DFT results

## the reactant complex of the gas-phase oxidative addition MoBr4 + SiH4 → MoH(SiH3)Br4, triplet
ωB97M-V//ωB97X-D3(BJ) results
remark: not checked against measurements
enthalpy relative to the separated reactants at 298 K: -5.8 kJ/mol

## gas-phase reaction SiH2I2 + N2H4 → SiH2INHNH2 + HI
CCSD(T)//ωB97X-D3(BJ) results
remark: the same calculation in ωB97M-V missed its lab check on activation energies; the saddle lies below the separated products; its basis overbinds saddles with such heavy atoms, so the barrier is probably too low
Δ‡H at 298 K (singlet PES, referenced to separated reactants): 6.2 kJ/mol

## Sr4Ti3O10 in the Ruddlesden-Popper structure, (001) film clamped to the lattice of SrRuO3, space group Cmc21, the ideal Ruddlesden-Popper cell's axes a ≤ b, single domain at 0 K and fixed strain
GGA-PBEsol results
remark: the same calculation in r2SCAN+rVV10 missed its lab check; functionals disagree on whether it's polar; the cell is polar, so this may be a frozen ferroelectric's response; its symmetry isn't settled
lowest principal static dielectric constant: 38.4
middle eigenvalue of the static dielectric tensor: 2090
lower bound on the highest principal static permittivity: 1800

## rhombohedral YOF (space group R-3m), S on O's site
HSE06 hybrid DFT results
r_min(S–Y), charge state q = -1: 2.51 angstrom
S dopant offset from the lattice site at q = -1: 0.33 angstrom
r_min(S–Y), charge state q = -2: 2.51 angstrom
S dopant offset from the lattice site at q = -2: 0.35 angstrom
r_min(S–Y), charge state q = -3: 2.53 angstrom
S dopant offset from the lattice site at q = -3: 0.38 angstrom

## amorphous indium gallium oxide with an atomic In:Ga ratio of 1:5, Ga atom (bonded to 4 O; 3.73 Å from the defect) at an O vacancy (charge +2; the missing O was bonded to 3 Ga; nearest metals Ga at 1.7 Å, Ga at 2.1 Å, Ga at 2.2 Å, Ga at 2.4 Å and Ga at 3.2 Å)
r2SCAN meta-GGA results
remark: such values missed their lab check; a learned potential made the glass
⁷¹Ga quadrupole coupling C_Q (eQV_zz/h): -12.1 MHz
quadrupolar asymmetry parameter ηQ: 0.69

## amorphous SiO2 surface with OH at an areal density of 4.1 nm⁻², C atom (in a molecule with no bond to the surface; bonded to 2 H, O and C; one of 4 alike) of intact adsorbed Si(OEt)4, adsorbate coverage of 0.69 per nm²
PBEsol ΔSCF on r2SCAN+rVV10 geometries results
remark: not checked against measurements; one small patch, and a learned potential made the glass; the surface is metastable, as it has a lower form
core-level C 1s binding-energy shift (relative to C bonded to 2 H, O and C in gaseous Si(OEt)4): 0.17 eV

## 75% Zr-substituted polar orthorhombic HfO2 (Pca21) with layer-by-layer dopant filling of adjacent cation planes normal to a, Zr24Hf8O64 supercell, cell shape and volume relaxed to zero stress
r2SCAN+rVV10 results
mass per unit volume: 7.149 g/cm³
effective frequency of the polar lattice vibrations: 309 1/cm

## cyclo[C(CC)CCC(CH3)(O)CHCH]* on Ru(10-11)
RPBE//rev-vdW-DF2 results
remark: the same calculation in rev-vdW-DF2 missed its lab check
formation energy relative to CH4(g), H2O(g) and H2(g): 12.68 eV

## aqueous transformation of the reactants HF and Al(OH)2(NHAl(OH)2(H2O))(H2O) into the products Al(OH)2(NH2)(H2O) and AlF(OH)2(H2O), pure water as a continuum only, non-dissociated solutes at 1 mol/L
PBE0-D3(BJ)/SMD//B3LYP-D4 results
remark: checked against only a few measurements; the continuum hydrates HF too weakly
ΔrG(25 °C): -82.6 kJ/mol

## gas-phase dissociative electron attachment e⁻ + GaH2(OtBu) → GaH(OtBu)⁻ + H
CCSD(T)//ωB97X-D3(BJ) results
remark: not checked against measurements
thermochemical reaction threshold ΔE(0 K): 1.82 eV

## otherwise H-covered Si(001)-2×1, strained by −1.5% in its plane, reaction Cl* + H* → HCl(g) (recombinative desorption; both atoms leave one Si atom) with both atoms from the first of two neighbouring top atoms that aren't dimerised (SiH-Cl and SiH-H), 2.29 nm² cell
ωB97M-V//r2SCAN+rVV10 results
remark: not checked against measurements
energy of reaction to the separated products: 2.52 eV
reaction energy to the adsorbed products, before desorption: 2.30 eV
energy required to desorb the gaseous product: 0.22 eV

## 4H-SiC(11-20) that is otherwise covered with H, reaction PH2* → PH* + H* (decomposition of an adsorbed fragment; the group's H moves to a surface C atom that is bonded to its site) at two bonded surface atoms (Si-PH2 and bare C), in-plane supercell area 1.07 nm²
rev-vdW-DF2//r2SCAN+rVV10 results
remark: not checked against measurements
energy of the products relative to the reactants: -0.82 eV

## theta-phase CuAl2, (112)[1-10] symmetric tilt GB, Mg on Al site, solute concentration at the boundary of 1 atom/0.83 nm²
GGA-PBEsol results
remark: not checked against measurements; the fracture surfaces are metastable
Rice-Wang embrittlement energy per solute atom, signed negative for embrittlers and positive for cohesion enhancers, solute not redistributed after cleavage: 0.21 eV

## chlorine-modified amorphous InGaZnO4 (bare starting surface, 7.7 substitutions/nm², each replacing one O with 2 Cl), 1.16 nm² slab cell
r2SCAN+rVV10 results
remark: a rebuilt layer, which a real surface needn't reach; one patch of a glass that a learned potential made
mean Bader charge of lifted surface Ga bonded to 4 Cl from the added atoms, before modification: 1.89 e
post-modification mean Bader charge, lifted surface Ga bonded to 4 added Cl: 1.65 e

## the reaction Si2H6* → SiH3SiH2* + H* on Mo(110) precovered with 8.0 O per nm², 1.12 nm² cell
r2SCAN+rVV10//rev-vdW-DF2 results
remark: the same calculation in rev-vdW-DF2 missed its lab check on clean surfaces' barriers; the layer rearranges into a higher form than its reference, and a lower one may exist
transition-state level on the energy profile, with the gas-phase reactant as zero: -2.64 eV

## β-Si3N4, C in an interstitial position, net spin moment: 2 μB for charge 0, 1 μB for charge -1
r2SCAN meta-GGA results
configuration-coordinate difference ΔQ between the q = 0 and q = -1 equilibrium geometries: 2.85 amu^½ Å
maximum displacement of any atom between the q = 0 and q = -1 geometries: 0.37 angstrom

## YRuB2 (space group Pnma), geometry optimized at the r²SCAN level, axis convention b < a < c
r2SCAN + spin-orbit coupling results
ρλ along the a axis at constant λ: 24.4 ×10⁻¹⁶ Ω m²
ρ₀λ product along b (constant mean free path approximation): 21.6 ×10⁻¹⁶ Ω m²
(ρ₀λ)_c, constant mean free path: 26.1 ×10⁻¹⁶ Ω m²
ρλ product (constant mean free path, from the direction-averaged conductivity): 23.9 ×10⁻¹⁶ Ω m²

## cleavage of bromine from surface-bound SiBrCl2, with SiCl2 and Br both staying adsorbed, on NbSi2(10-12) terminated by silicon
rev-vdW-DF2 results
remark: this method missed its lab check
activation energy from the adsorbed reactant: 0.16 eV

## amorphous InGaZnO4 with an amorphous Al2O3 overlayer, mean line of the regular Al atoms inside the amorphous Al2O3 in a stack
r2SCAN ΔSCF on HSE06 geometries results
remark: one small model of the interface
Al 2p core-electron binding energy (CEBE) relative to Ev of amorphous InGaZnO4, after one-point calibration to experiment: 72.63 eV

## isolated Ru adatom on Ta(110) whose top layer contains Zr at a fraction of 1/4
GGA-PBEsol results
remark: the same calculation in r2SCAN+rVV10 missed its lab check on metal adatoms; the added element's arrangement is assumed
ΔE_ads from the free atom (negative = exothermic): -7.912 eV

## inward diffusion of F at the Al(111) surface, 2.0 F atoms/nm², from its most stable site up to 2.15 Å deep to that 2.15 to 4.3 Å deep
r2SCAN+rVV10 + harmonic transition-state theory on rescaled rev-vdW-DF2 geometries and vibrations results
remark: not checked against measurements
log₁₀(k/s⁻¹) at 200 °C: 3.5
log₁₀(k/s⁻¹) at 300 °C: 5.1
log₁₀(k/s⁻¹) at 400 °C: 6.1

## the reaction HCO* → CH* + O* on Si-terminated tetragonal MoSi2(112)
harmonic transition-state theory on RPBE//rev-vdW-DF2 results
log10 k_fwd (s⁻¹) at 200 °C: 5.1
log10 k_fwd (s⁻¹) at 300 °C: 6.6
log10 k_fwd (s⁻¹) at 400 °C: 7.6

## TiN(111), with a full layer of O in the places of the next N, and H on one O in three, surface O atom (bonded to 3 Ti; 0.1 Å below the adsorbate-free surface's top heavy atom) beside reacted NH2 (turned into NH3 (with H from the slab, with no bond to the surface)), coverage 1.08 per nm²
r2SCAN on r2SCAN+rVV10 geometries results
remark: an idealized termination; other products may be lower
O Bader charge (ground state): -1.19 e
net Bader charge of the core-ionized oxygen atom, core-hole charge included: -0.79 e

## an adatom of K on free-standing monolayer phosphorene
rev-vdW-DF2 results
remark: depends on the cell's size; a carrier spreads over the cell; not checked against measurements
defect formation energy in the neutral charge state, with the K chemical potential set by bcc K: -1.06 eV

## rock salt MgO, substitutional Pb on the Mg site
HSE06 hybrid DFT results
remark: a charge may not be stable
no-phonon line energy for electron trapping by the defect in charge state +1: 3.44 eV
E_rel (e⁻ capture at q = +1): 1.22 eV
average phonon energy for electron capture in charge state +1: 85 meV
lower bound on the Huang–Rhys factor S for electron capture in charge state +1: 14.4
configuration-coordinate crossing-point barrier for electron capture by the +1 charge state: 1.01 eV
vertical emission energy for radiative electron capture by the +1 state: 2.22 eV

## gas-phase dissociation GeH(OMe)3⁻ → GeH(OMe)2 + OCH3⁻
ωB97M-V//ωB97X-D3(BJ) results
remark: not checked against measurements; the ion is at best metastable
dissociation energy (T = 0 K): 2.10 eV

## antipolar orthorhombic (Pbca) HfO2 with Al on 12.5% of the cation sites and compensating vacancies on 3.12% of the O sites, with the dopants filling adjacent cation planes in turn, normal to the polar phase's a axis, Hf28Al4O62 supercell, cell shape and volume relaxed to zero stress
DFT-LDA results
remark: not checked against measurements
smallest pseudocubic lattice constant: 4.934 angstrom
intermediate pseudocubic lattice parameter: 4.950 angstrom
long-axis lattice parameter of the pseudocubic cell: 5.133 angstrom

## gaseous ScBr, name: scandium monobromide
ωB97M-V//ωB97X-D3(BJ) results
remark: the singlet is spin-contaminated, so the true gap may differ much; a ground state's spin is unsure
ΔE(triplet → singlet) excluding zero-point energy: -0.06 eV

## electron-induced ion-pair dissociation of gaseous Ir(CO)2 into CO⁺ and Ir(CO)⁻
ωB97M-V//ωB97X-D3(BJ) results
remark: not checked against measurements; unsure, as CCSD(T) disagrees; includes a large, rough spin-orbit shift
thermochemical reaction threshold ΔE(0 K): 15.29 eV

## the aqueous cleavage of the Si-H bond of Si(SiH3)3-H (a cluster model of silicon) by H2F3⁻, 3 further explicit waters, etchant at 1 mol/L, associative path
ωB97M-V/C-PCM//B3LYP-D4 results
remark: this method missed its lab check
overall free-energy barrier ΔG‡ (25 °C, largest climb from the reactants or any earlier minimum): 96.8 kJ/mol
log₁₀(k_TST/s⁻¹) per bond (25 °C, [etchant] = 1 M): -4.2

## model 2 of an amorphous SiO2 film on amorphous InGaZnO4, In atom (bonded to 5 O at 2.04 to 2.22 Å; 0.2 Å into the amorphous SiO2 from the interface) in a stack
HSE06 ΔSCF results
remark: atoms' shifts narrowly missed their lab check; one small model of the interface; includes this model's interface dipole
In 3d CLS vs. mean BE inside a-InGaZnO4: 1.09 eV

## aqueous reaction with reactants H2O2 and GeH2F(SiH3) and products H2O and GeHF(OH)(SiH3), pure water as a continuum only, non-dissociated solutes at 1 mol/L
LC-ωPBE-D3(BJ)/SMD//B3LYP-D4 results
remark: checked against only a few measurements
ΔrG(25 °C): -378.1 kJ/mol